Calculations on monoclinic Ag2CuSn [No. 11] with optB86b-vdW (remark: doubtful: it includes the strain energy of another functional's geometry) yield a formation energy of 0.01 eV per atom.